DFT results

With ωB97X-D3(BJ), we obtain for gaseous ScH(OMe)2 (name: hydridodimethoxoscandium) a ZPVE of 2.394 eV.